DFT results

formula & symmetry & system & functional & calculated energy band gap [eV] \\
\hline
Hf$_{2}$NbSnS$_{8}$ & P2/m & - & HSE06+D3(BJ) & 0.00 \\
Zr$_{3}$AlO & Cmcm & - & vdW-DF3-opt1 & 0.00 \\
Sr$_{2}$ZnReO$_{6}$ & I4/m & - & WC & 0.00 \\
RbAuC$_{2}$ (1 1 0) surface & P4/mmm & film thickness 12.6 Å & mBEEF & 2.37 \\
tricopper germanide (10$\bar{1}$1) surface & P6$_{3}$/mmc & film thickness 12.2 Å & LDA (VWN) & 0.00 \\
SrAu$_{2}$ZnGa (1 0 0) surface & I$\bar{4}$m2 & film thickness 8.6 Å & hybrid DFT (HSE06) & 0.00 \\
W6Ag & R-3 & (11-20) surface, 11.9 Å film & hybrid DFT (HSE06) & 0.00 \\
CsZnI3 & C2/m & - & HSEsol & 4.14 \\
FeRhSe$_{2}$ & P$\bar{4}$m2 & - & rev-vdW-DF2 & 0.00 \\
Sn$_{3}$Sb$_{2}$Se$_{6}$ & P$\bar{3}$1m & - & OFR2 & 0.00 \\
LaPdZnGa$_{2}$ (1 0 0) surface & I$\bar{4}$m2 & film thickness 8.7 Å & HSE12s & 0.00 \\
IrPtNi3Al5 & P4mm & (110) surface, 6.2 Å film & hybrid DFT (HSE06) & 0.00 \\
Pd$_{8}$SnSb$_{2}$ & C2/m & - & DFT-PBEsol & 0.00 \\
AuCoO$_{2}$ (11$\bar{2}$0) surface & R$\bar{3}$m & film thickness 10.0 Å & HSE12s & 1.10 \\
Cu$_{2}$InSeS$_{2}$ (0 1 0) surface & Cc & film thickness 17.4 Å & hybrid DFT (HSE06) & 0.00 \\
YAuO (1 0 0) surface & P4/nmm & film thickness 7.6 Å & SG4 & 0.66 \\
Sr$_{2}$CaTaO$_{6}$ & C2/m & - & DFT-PBEsol & 0.00 \\
MgLaGa$_{2}$Al (1 0 0) surface & I$\bar{4}$m2 & film thickness 8.6 Å & hybrid DFT (HSE06) & 0.00 \\
Fr2NaAlCl6 & Fm-3m & (110) surface, 14.6 Å film & sX-LDA & 4.45 \\
TaNbMoP$_{3}$ (0 1 0) surface & Amm2 & film thickness 8.1 Å & hybrid DFT (HSE06) & 0.00 \\
Ga$_{2}$Te$_{2}$S$_{3}$ & C2/m & - & HSE06+D3(BJ) & 1.10 \\
NiAl$_{4}$ (1 1 0) surface & I4/mmm & film thickness 7.8 Å & hybrid DFT (HSE06) & 0.00 \\
La6CN2 & P-1 & (110) surface, 6.2 Å film & DFT (r2SCAN) & 0.00 \\
Ba4Bi2S & C2/m & (110) surface, 8.9 Å film & HISS+SOC & 0.88 \\
Ta$_{3}$Al$_{2}$C (0 0 1) surface & P4$_{1}$32 & film thickness 8.8 Å & r²SCAN+SOC & 0.00 \\
ordered BaCu$_{2}$Te$_{0.75}$Se$_{1.25}$ & Pm & - & hybrid DFT (HSE06) & 1.52 \\
TiSnSe4 & C2/m & sheet, 4 layers & HSE12 & 0.00 \\
TiRhPtAu (1 0 0) surface & I$\bar{4}$m2 & film thickness 9.9 Å & hybrid DFT (HSE06) & 0.00 \\
sodium lithium carbonate & P6$_{3}$/mmc & - & GW (G0W0 from HSE06) & 6.20 \\
Ir12NiRu3 & Immm & - & N12 & 0.00 \\
IrPTe & - & (100) film, ~10 Å thick, indexed on the ordered crystal's axes & DFT-PBEsol & 0.00 \\
V$_{2}$WNi & P4/mmm & - & hybrid DFT (HSE06) & 0.00 \\